crystal & symmetry & functional & dimensionless electron–phonon coupling (EPC) strength λ & proportion of the total e-ph coupling strength λ carried by the three lowest-lying branches [%] & critical temperature for superconductivity [K] & anisotropic T$_c$ [K] & Tc (McMillan) [K] & Tc (Allen-Dynes) [K] \\
\hline
MgZr$_2$ & R$\bar{3}$m & DFT-r2SCAN & 0.54 & 79 & 1.3 & 1.3 & 1.4 & 1.5 \\